Relaxed structures from a DFT study of Re on Al's site in ScAl7N8 (Cm)

They can include metastable forms and reference structures, such as a clean host or a free molecule. Learned potentials proposed many of the starting structures, and made any amorphous part.

A periodic cell (Al27N32ReSc4, charge -1, net moment 1 μB), relaxed in DD-RSH-CAM:
64
Lattice="-5.0116 6.3218 5.4805 5.0116 6.3218 -5.4805 -5.0257 6.3218 -5.484" pbc="T T T"
Al 0.011 11.072 -8.197
N -0.637 9.517 -7.435
Al -2.505 9.48 -7.329
Al -2.434 12.642 -7.284
N -0.533 12.642 -7.283
Sc -0.011 9.3 -5.487
Al -4.985 9.436 -5.45
N 2.063 9.445 -5.478
N -3.024 9.457 -5.465
N -2.939 12.642 -5.46
N -3.024 15.827 -5.465
Sc -5.01 12.641 -5.366
Al -4.985 15.848 -5.449
Al -2.42 11.058 -4.559
Al -2.42 14.226 -4.559
N -5.576 7.925 -4.503
Al -2.445 7.899 -4.475
Al 2.548 7.869 -4.55
N -5.606 10.901 -4.519
N -0.546 11.1 -4.541
N -5.606 14.381 -4.518
N -5.576 17.359 -4.503
N -0.636 7.82 -4.269
Al -4.954 10.956 -2.779
N -3.044 11.032 -2.756
Al 0.018 11.057 -2.77
Al -4.955 14.327 -2.778
N -3.045 14.251 -2.756
N -3.099 4.74 -2.684
N 1.961 4.763 -2.704
Al -5.001 7.89 -2.717
N -3.099 7.9 -2.684
N 1.961 7.877 -2.703
Al 0.055 4.774 -2.624
Al 0.055 7.866 -2.622
N -5.6 12.64 -2.184
N -5.648 9.445 -1.955
Al -7.49 12.643 -1.958
N -0.596 12.642 -1.954
N -0.515 3.135 -1.789
Al -2.427 3.157 -1.811
Al -2.484 6.32 -1.8
N -0.596 6.32 -1.788
Al -7.516 9.482 -1.849
Al -2.427 9.483 -1.811
N -0.514 9.505 -1.788
Al -2.5 12.642 -1.845
Re -5.254 12.647 -0.287
N -7.784 12.642 -0.056
Al -4.97 6.32 0.035
N -3.014 6.32 0.046
N -2.948 9.517 0.003
Sc -5.022 9.662 -0.007
Sc -9.923 12.642 -0.046
N -3.011 12.642 -0.023
Al -2.466 4.685 0.928
N -5.557 7.863 0.939
Al -2.466 7.955 0.928
Al -2.463 11.092 0.931
Al -7.456 11.064 1.005
N -5.647 11.143 1.208
N -3.093 4.729 2.731
Al -4.994 7.905 2.71
N -3.093 7.912 2.731

A periodic cell (Al27N32ReSc4, charge -2, net moment 4 μB), relaxed in DD-RSH-CAM with forces of up to 0.17 eV/Å left:
64
Lattice="-5.0116 6.3218 5.4805 5.0116 6.3218 -5.4805 -5.0257 6.3218 -5.484" pbc="T T T"
Al 0.015 11.03 -8.161
N -0.662 9.477 -7.398
Al -2.533 9.476 -7.31
Al -2.451 12.642 -7.302
N -0.549 12.642 -7.294
Al -2.533 15.809 -7.31
N -3.091 6.321 -5.481
Sc 0.021 9.313 -5.475
N -3.063 9.48 -5.469
N 2.106 9.489 -5.458
N -2.932 12.642 -5.471
N -3.062 15.805 -5.468
N 2.444 6.321 -5.443
Al -4.988 9.488 -5.435
Sc -4.999 12.642 -5.415
Al -4.988 15.797 -5.435
Al -2.432 11.046 -4.559
Al -2.432 14.238 -4.559
Al -2.549 7.859 -4.508
Al 2.612 7.951 -4.504
N -5.6 10.964 -4.486
N -0.558 11.104 -4.545
N -5.6 14.321 -4.486
N -0.739 7.857 -4.351
N -5.546 8.028 -4.44
N -5.546 17.256 -4.44
N -3.055 11.037 -2.752
Al 0.022 11.056 -2.773
N -3.055 14.248 -2.752
N -3.112 4.73 -2.658
Al 0 4.776 -2.705
N 1.929 4.754 -2.712
Al -4.996 7.932 -2.68
N -3.112 7.911 -2.658
Al 0 7.865 -2.705
N 1.929 7.887 -2.712
Al -4.995 11.043 -2.708
Al -4.995 14.241 -2.708
N -5.703 12.642 -2.034
N -0.588 12.642 -2.021
N -5.674 9.486 -1.917
Al -2.465 12.642 -1.882
N -0.521 3.147 -1.79
Al -2.428 3.159 -1.806
Al -2.509 6.32 -1.803
N -0.621 6.321 -1.842
Al -2.429 9.482 -1.806
N -0.522 9.494 -1.79
Al -7.551 12.642 -1.82
Re -4.677 12.643 -0.168
Al -4.987 6.32 0.036
N -3.03 6.32 0.046
N -2.905 9.474 0.023
Sc -4.991 9.65 0.005
Sc -0.175 12.642 -0.005
N -5.57 7.858 0.936
Al -2.456 4.726 0.961
Al -2.456 7.915 0.961
Al -2.399 11.012 0.976
Al -7.56 11.104 0.973
N -5.75 11.106 1.129
Al -4.99 7.906 2.707
N -3.103 4.729 2.752
N -3.103 7.912 2.752

A periodic cell (Al27N32ReSc4, charge -4, net moment 2 μB), relaxed in DD-RSH-CAM with forces of up to 0.16 eV/Å left:
64
Lattice="-5.0116 6.3218 5.4805 5.0116 6.3218 -5.4805 -5.0257 6.3218 -5.484" pbc="T T T"
Al -0.003 11.005 -8.179
N -0.656 9.449 -7.392
Al -2.531 9.448 -7.311
Al -2.445 12.633 -7.319
N -0.549 12.633 -7.311
Al -2.53 15.818 -7.311
Re 0.554 6.312 -5.456
N 2.604 6.311 -5.463
Sc 0.079 9.226 -5.495
Al -5.021 9.491 -5.452
N -3.097 9.47 -5.493
N 2.16 9.527 -5.491
N -2.915 12.633 -5.487
Al -5.021 15.775 -5.451
N -3.097 15.796 -5.494
Sc -4.982 12.633 -5.438
Al -2.416 11.018 -4.591
N -0.54 11.07 -4.59
Al -2.415 14.248 -4.591
Al -2.599 7.844 -4.544
Al 2.549 7.928 -4.537
N -5.58 10.978 -4.481
N -5.58 14.288 -4.481
N -0.806 7.836 -4.393
N -5.564 8.045 -4.446
N -5.564 17.221 -4.446
Al 0.017 4.805 -2.782
Al 0.017 7.818 -2.782
N -3.036 10.996 -2.806
Al 0.003 11.047 -2.802
N -3.036 14.27 -2.806
N -3.133 4.732 -2.676
N 1.949 4.724 -2.687
Al -5.015 7.94 -2.699
N -3.133 7.891 -2.676
N 1.949 7.899 -2.686
Al -4.978 11.087 -2.659
Al -4.978 14.179 -2.659
N -0.616 12.633 -2.077
N -5.751 12.633 -2.032
N -0.626 6.311 -1.864
N -5.667 9.496 -1.911
Al -2.563 12.633 -1.866
Al -2.416 3.165 -1.844
N -0.518 3.159 -1.832
Al -2.515 6.311 -1.823
Al -2.416 9.458 -1.844
N -0.517 9.464 -1.832
Al -7.558 12.633 -1.825
Al -4.987 6.311 0.018
N -3.03 6.311 0.033
N -2.852 9.417 -0.01
Sc -4.933 9.718 -0.014
N -8.162 12.633 -0.026
Sc -0.272 12.633 -0.032
N -5.552 7.875 0.89
Al -2.462 11.016 0.943
Al -7.611 11.1 0.936
Al -2.433 4.732 0.956
Al -2.433 7.89 0.956
N -5.817 11.108 1.087
N -3.121 4.718 2.73
Al -5.009 7.897 2.678
N -3.121 7.905 2.73

A periodic cell (Al27N32ReSc4), relaxed in DD-RSH-CAM with forces of up to 0.10 eV/Å left:
64
Lattice="-5.0116 6.3218 5.4805 5.0116 6.3218 -5.4805 -5.0257 6.3218 -5.484" pbc="T T T"
Al 0.002 11.046 -8.212
N -0.63 9.468 -7.413
Al -2.516 9.473 -7.324
Al -2.441 12.642 -7.301
N -0.533 12.642 -7.293
N -2.786 6.32 -5.472
N 1.962 6.32 -5.466
Al -5.01 9.468 -5.461
N -3.06 9.493 -5.473
Sc 0.03 9.505 -5.487
N 2.08 9.471 -5.474
N -2.969 12.642 -5.483
Al -5.01 15.816 -5.461
N -3.06 15.791 -5.473
Al 2.543 7.872 -4.554
N -5.585 7.957 -4.507
Al -2.502 7.955 -4.496
N -5.604 10.954 -4.521
Al -2.465 11.083 -4.545
N -0.582 11.156 -4.503
Al -2.464 14.201 -4.545
N -5.603 14.33 -4.521
N -5.585 17.328 -4.507
N -0.641 7.939 -4.404
Al -4.957 11.016 -2.784
Al -4.957 14.268 -2.784
N -3.104 4.724 -2.7
Al 0.067 4.743 -2.693
N 1.96 4.752 -2.718
Al -5.009 7.916 -2.731
N -3.104 7.916 -2.699
Al 0.067 7.897 -2.693
N 1.961 7.888 -2.718
N -3.06 11.042 -2.734
Al 0.013 11.084 -2.737
N -3.06 14.243 -2.734
N -5.572 12.642 -2.042
N -0.617 6.321 -1.935
N -5.642 9.494 -1.933
Al -7.448 12.642 -1.903
N -0.619 12.642 -1.909
N -0.523 3.15 -1.815
Al -2.431 3.155 -1.818
Al -2.51 6.32 -1.838
Al -7.527 9.489 -1.843
Al -2.43 9.486 -1.818
N -0.523 9.49 -1.815
Al -2.531 12.642 -1.804
Al -4.976 6.32 0.031
N -3.018 6.321 0.024
Sc -0.007 6.32 0.006
Sc -4.982 9.458 -0.007
N -2.931 9.491 0.006
Sc -9.931 12.642 -0.015
Re -5.42 12.641 -0.01
Al -2.454 4.714 0.946
Al -2.453 7.927 0.946
Al -2.469 11.09 0.926
N -5.594 7.807 0.977
Al -7.513 11.007 0.984
N -5.652 11.023 1.076
Al -4.999 7.878 2.743
N -3.093 4.745 2.75
N -3.093 7.895 2.75

A periodic cell (Al27N32ReSc4, charge -2), relaxed in DD-RSH-CAM:
64
Lattice="-5.0116 6.3218 5.4805 5.0116 6.3218 -5.4805 -5.0257 6.3218 -5.484" pbc="T T T"
Al 0.014 11.023 -8.168
N -0.655 9.465 -7.388
Al -2.535 9.455 -7.294
Al -2.454 12.642 -7.3
N -0.551 12.642 -7.302
Re 0.649 6.319 -5.453
Sc 0.022 9.3 -5.472
N -3.077 9.472 -5.467
N 2.106 9.518 -5.466
N -2.931 12.642 -5.471
N -3.078 15.812 -5.468
N 2.509 6.321 -5.43
Al -5.003 9.501 -5.44
Sc -5 12.642 -5.435
Al -5.004 15.784 -5.44
Al -2.44 11.038 -4.568
Al -2.44 14.247 -4.567
Al -2.549 7.845 -4.529
Al 2.601 8.009 -4.467
N -5.606 10.983 -4.477
N -0.561 11.091 -4.549
N -5.606 14.302 -4.477
N -0.731 7.79 -4.422
N -5.567 8.039 -4.445
N -5.567 17.246 -4.445
N -3.071 11.018 -2.774
Al 0.014 11.061 -2.771
N -3.071 14.267 -2.773
N -3.113 4.735 -2.676
N 1.93 4.731 -2.682
Al -0.006 4.792 -2.744
Al -0.006 7.849 -2.744
Al -4.997 7.94 -2.687
N -3.112 7.906 -2.677
N 1.93 7.909 -2.682
Al -5.011 11.078 -2.684
Al -5.011 14.207 -2.685
N -0.628 12.642 -2.023
N -0.627 6.32 -1.862
N -5.667 9.498 -1.907
N -5.669 12.642 -1.907
Al -2.52 12.642 -1.935
Al -2.435 3.168 -1.821
N -0.531 3.162 -1.813
Al -2.515 6.32 -1.813
Al -7.546 9.507 -1.813
Al -2.435 9.473 -1.822
N -0.531 9.479 -1.814
Al -7.514 12.642 -1.795
Al -5 6.321 0.032
N -3.046 6.32 0.037
N -2.904 9.444 0.013
Sc -4.987 9.665 0.008
N -8.128 12.642 -0.004
Sc -0.186 12.642 -0.011
N -5.573 7.873 0.931
Al -2.461 4.746 0.963
Al -2.461 7.894 0.963
Al -2.412 10.954 1.013
Al -7.561 11.117 0.952
N -5.744 11.172 1.059
Al -4.998 7.902 2.71
N -3.107 4.742 2.755
N -3.108 7.899 2.755

A periodic cell (Al27N32ReSc4, charge -2, net moment 2 μB), relaxed in DD-RSH-CAM with forces of up to 0.13 eV/Å left:
64
Lattice="-5.0116 6.3218 5.4805 5.0116 6.3218 -5.4805 -5.0257 6.3218 -5.484" pbc="T T T"
Al -0.002 11.029 -8.162
N -0.645 9.46 -7.382
Al -2.521 9.461 -7.298
Al -2.452 12.642 -7.288
N -0.556 12.642 -7.288
Sc 0.009 9.27 -5.456
N -3.07 9.467 -5.463
N 2.09 9.496 -5.467
N -2.928 12.642 -5.459
N -3.071 15.817 -5.464
Al -5.004 9.476 -5.444
Sc -4.998 12.642 -5.41
Al -5.004 15.809 -5.444
Re 0.511 6.318 -5.338
Al -2.433 11.035 -4.566
N -0.554 11.079 -4.556
Al -2.433 14.25 -4.567
Al -2.579 7.839 -4.51
Al 2.567 7.947 -4.501
N -5.602 10.955 -4.498
N -5.602 14.33 -4.498
N -0.771 7.778 -4.356
N -5.581 8.018 -4.444
N -5.582 17.267 -4.445
N -3.063 11.031 -2.765
Al 0.045 11.053 -2.784
N -3.063 14.254 -2.765
N -3.13 4.734 -2.662
N 1.939 4.74 -2.676
Al 0.004 4.796 -2.706
Al 0.004 7.845 -2.707
Al -5.013 7.934 -2.681
N -3.129 7.907 -2.662
N 1.939 7.901 -2.677
Al -5.002 11.058 -2.723
Al -5.002 14.228 -2.724
N -0.567 12.642 -2.063
N -5.614 12.643 -1.992
Al -2.433 12.643 -1.975
N -5.656 9.503 -1.901
N -0.528 3.148 -1.809
Al -2.439 3.166 -1.815
Al -2.52 6.32 -1.801
N -0.63 6.32 -1.825
Al -7.533 9.501 -1.818
Al -2.438 9.475 -1.815
N -0.527 9.493 -1.81
Al -7.477 12.642 -1.812
N -2.54 12.643 -0.092
Al -4.994 6.321 0.036
N -3.042 6.32 0.049
N -2.92 9.466 0.013
Sc -5.001 9.695 0.024
N -8.125 12.642 -0.02
Sc -0.196 12.642 -0.034
N -5.565 7.884 0.925
Al -2.456 4.727 0.954
Al -2.456 7.913 0.953
Al -2.446 11.017 0.979
Al -7.591 11.124 0.97
N -5.784 11.184 1.126
Al -4.966 7.91 2.697
N -3.08 4.736 2.751
N -3.08 7.904 2.751

A periodic cell (Al27N32ReSc4, charge -3, net moment 1 μB), relaxed in DD-RSH-CAM:
64
Lattice="-5.0116 6.3218 5.4805 5.0116 6.3218 -5.4805 -5.0257 6.3218 -5.484" pbc="T T T"
Al -0.003 11.019 -8.163
N -0.655 9.461 -7.375
Al -2.531 9.465 -7.298
Al -2.452 12.642 -7.308
N -0.552 12.642 -7.294
Sc 0.061 9.262 -5.467
N -3.092 9.481 -5.471
N 2.143 9.538 -5.478
N -2.917 12.642 -5.471
N -3.092 15.804 -5.471
Re 0.538 6.32 -5.42
Al -5.018 9.497 -5.432
Sc -4.984 12.642 -5.429
Al -5.018 15.787 -5.433
Al -2.426 11.033 -4.568
N -0.549 11.084 -4.557
Al -2.426 14.252 -4.568
Al -2.587 7.852 -4.524
Al 2.553 7.954 -4.537
N -5.588 10.989 -4.466
N -5.588 14.296 -4.466
N -0.788 7.832 -4.379
N -5.575 8.043 -4.433
N -5.575 17.241 -4.433
N -3.054 11.027 -2.768
Al 0.026 11.053 -2.78
N -3.054 14.257 -2.768
N -3.131 4.735 -2.665
N 1.938 4.738 -2.691
Al 0.003 4.799 -2.747
Al 0.003 7.842 -2.747
Al -5.015 7.944 -2.682
N -3.131 7.905 -2.665
N 1.938 7.903 -2.692
Al -4.996 11.079 -2.667
Al -4.996 14.206 -2.668
N -0.587 12.642 -2.052
N -5.666 9.502 -1.894
N -5.683 12.642 -1.936
Al -2.474 12.642 -1.915
Al -2.424 3.172 -1.824
N -0.521 3.16 -1.81
Al -2.519 6.32 -1.809
N -0.629 6.321 -1.848
Al -7.543 9.498 -1.817
Al -2.424 9.469 -1.824
N -0.521 9.481 -1.811
Al -7.526 12.642 -1.793
Al -4.993 6.321 0.036
N -3.036 6.321 0.046
N -2.869 9.425 0.003
Sc -4.951 9.701 0.013
N -8.152 12.642 -0.006
N -2.462 12.643 -0.016
Sc -0.239 12.642 -0.011
N -5.561 7.878 0.924
Al -2.459 11.009 0.943
Al -2.442 4.744 0.966
Al -2.442 7.897 0.966
Al -7.599 11.111 0.957
N -5.8 11.13 1.101
Al -4.985 7.909 2.7
N -3.098 4.736 2.753
N -3.098 7.905 2.753

A periodic cell (Al27N32ReSc4, charge -3, net moment 3 μB), relaxed in DD-RSH-CAM with forces of up to 0.17 eV/Å left:
64
Lattice="-5.0116 6.3218 5.4805 5.0116 6.3218 -5.4805 -5.0257 6.3218 -5.484" pbc="T T T"
Al -0.013 11.023 -8.156
N -0.647 9.455 -7.372
Al -2.521 9.464 -7.297
Al -2.451 12.642 -7.298
N -0.556 12.642 -7.283
Sc 0.055 9.248 -5.456
N -3.089 9.473 -5.466
N 2.132 9.523 -5.48
N -2.919 12.642 -5.462
N -3.089 15.811 -5.466
Re 0.47 6.32 -5.36
Al -5.019 9.481 -5.434
Sc -4.986 12.642 -5.413
Al -5.019 15.804 -5.434
Al 2.522 7.916 -4.553
Al -2.424 11.029 -4.569
N -0.548 11.08 -4.558
Al -2.424 14.255 -4.569
Al -2.599 7.845 -4.514
N -5.59 10.97 -4.482
N -5.59 14.315 -4.482
N -5.586 8.029 -4.43
N -5.586 17.255 -4.43
N -0.807 7.831 -4.337
N -3.052 11.031 -2.765
Al 0.047 11.05 -2.789
N -3.052 14.253 -2.765
N -3.141 4.736 -2.66
N 1.942 4.739 -2.679
Al 0.009 4.794 -2.722
Al 0.009 7.847 -2.722
Al -5.025 7.94 -2.676
N -3.141 7.905 -2.66
N 1.942 7.902 -2.679
Al -4.992 11.065 -2.698
Al -4.992 14.22 -2.698
N -0.555 12.642 -2.077
N -5.645 12.642 -1.992
N -5.659 9.508 -1.891
Al -2.427 12.642 -1.949
N -0.518 3.148 -1.805
Al -2.426 3.172 -1.821
Al -2.519 6.32 -1.806
N -0.626 6.32 -1.828
Al -7.532 9.499 -1.817
Al -2.425 9.469 -1.821
N -0.518 9.493 -1.805
Al -7.5 12.642 -1.806
N -2.466 12.642 -0.096
Al -4.99 6.321 0.04
N -3.034 6.32 0.048
N -2.879 9.44 0
Sc -4.956 9.714 0.025
N -8.146 12.642 -0.017
Sc -0.245 12.642 -0.023
N -5.56 7.883 0.923
Al -2.49 11.047 0.927
Al -2.442 4.731 0.957
Al -2.442 7.91 0.957
Al -7.611 11.118 0.967
N -5.818 11.132 1.144
N -3.08 4.733 2.749
Al -4.965 7.912 2.692
N -3.08 7.907 2.749

A periodic cell (Al27N32ReSc4, charge -1, net moment 3 μB), relaxed in DD-RSH-CAM:
64
Lattice="-5.0116 6.3218 5.4805 5.0116 6.3218 -5.4805 -5.0257 6.3218 -5.484" pbc="T T T"
Al -0.002 11.062 -8.205
N -0.649 9.502 -7.44
Al -2.518 9.476 -7.33
Al -2.448 12.642 -7.289
N -0.543 12.642 -7.287
Al -5 9.441 -5.453
Sc -0.011 9.384 -5.494
N -3.044 9.47 -5.471
N 2.061 9.456 -5.477
N -2.963 12.642 -5.468
Al -5 15.843 -5.453
N -3.044 15.814 -5.471
Sc -5.033 12.642 -5.399
Al 2.539 7.875 -4.553
Al -2.446 11.067 -4.551
Al -2.446 14.216 -4.551
N -5.585 7.928 -4.507
Al -2.461 7.93 -4.483
N -5.61 10.91 -4.53
N -0.571 11.128 -4.527
N -5.61 14.375 -4.53
N -5.585 17.356 -4.507
N -0.647 7.914 -4.295
Al -4.978 10.993 -2.773
Al 0.006 11.068 -2.76
Al -4.978 14.292 -2.773
N -3.11 4.735 -2.689
N 1.952 4.759 -2.708
Al -5.013 7.9 -2.725
N -3.111 7.906 -2.689
N 1.952 7.881 -2.708
N -3.061 11.036 -2.747
N -3.061 14.248 -2.747
Al 0.05 4.752 -2.639
Al 0.049 7.888 -2.64
N -5.603 12.643 -2.195
N -5.661 9.46 -1.96
Al -7.529 9.487 -1.85
Al -7.459 12.642 -1.947
N -0.612 12.642 -1.933
N -0.526 3.13 -1.788
Al -2.437 3.153 -1.813
Al -2.5 6.32 -1.814
N -0.61 6.32 -1.841
Al -2.437 9.487 -1.813
N -0.526 9.511 -1.789
Al -2.52 12.642 -1.831
Re -5.271 12.64 -0.154
Al -4.979 6.32 0.033
N -3.021 6.32 0.039
N -2.951 9.506 0.004
Sc -5.023 9.579 -0.014
Sc -9.914 12.642 -0.037
N -7.768 12.642 -0.03
N -3.021 12.642 -0.004
Al -2.464 4.693 0.934
Al -2.464 7.947 0.934
Al -2.473 11.087 0.928
N -5.582 7.835 0.953
Al -7.473 11.032 0.997
N -5.658 11.049 1.186
N -3.104 4.736 2.736
Al -5.006 7.894 2.721
N -3.104 7.904 2.736

A periodic cell (Al27N32ReSc4, charge +1, net moment 3 μB), relaxed in DD-RSH-CAM:
64
Lattice="-5.0116 6.3218 5.4805 5.0116 6.3218 -5.4805 -5.0257 6.3218 -5.484" pbc="T T T"
Al 0.002 11.059 -8.21
N -0.628 9.483 -7.413
Al -2.512 9.474 -7.328
Al -2.438 12.64 -7.293
N -0.532 12.64 -7.29
Al -5 9.448 -5.462
N -3.033 9.468 -5.465
Sc -0.002 9.467 -5.476
N 2.055 9.459 -5.48
N -2.966 12.64 -5.478
Al -5 15.833 -5.462
N -3.033 15.813 -5.465
Sc -5.033 12.64 -5.439
Al -2.457 11.079 -4.552
Al -2.457 14.202 -4.552
N -5.594 7.925 -4.518
Al -2.476 7.933 -4.484
Al 2.544 7.896 -4.54
N -5.609 10.926 -4.525
N -0.576 11.142 -4.505
N -5.609 14.354 -4.525
N -5.594 17.355 -4.518
N -0.605 7.837 -4.364
Al -4.955 10.976 -2.801
Al -4.955 14.305 -2.801
N -3.099 4.729 -2.708
N 1.957 4.754 -2.716
Al -5.009 7.9 -2.729
N -3.099 7.908 -2.708
N 1.957 7.883 -2.716
N -3.061 11.038 -2.742
Al 0.015 11.076 -2.74
N -3.061 14.242 -2.742
Al 0.061 4.758 -2.644
Al 0.061 7.879 -2.644
N -5.551 12.64 -2.054
N -0.617 6.319 -1.88
N -5.64 9.476 -1.933
Al -7.469 12.64 -1.948
Al -2.509 12.64 -1.861
N -0.614 12.64 -1.899
N -0.522 3.144 -1.811
Al -2.435 3.155 -1.819
Al -2.507 6.319 -1.823
Al -7.524 9.485 -1.847
Al -2.435 9.482 -1.819
N -0.522 9.493 -1.811
Re -5.216 12.64 -0.097
Al -4.975 6.318 0.032
N -3.021 6.319 0.028
Sc -5.014 9.492 0.004
N -2.957 9.499 0
Sc -9.883 12.64 -0.025
N -7.72 12.64 -0.037
N -3.131 12.64 -0.021
Al -2.463 4.704 0.93
Al -2.463 7.933 0.931
Al -2.468 11.063 0.941
N -5.588 7.817 0.975
Al -7.488 11.026 0.997
N -5.617 11.122 1.116
N -3.087 4.741 2.74
Al -4.997 7.883 2.74
N -3.087 7.896 2.74
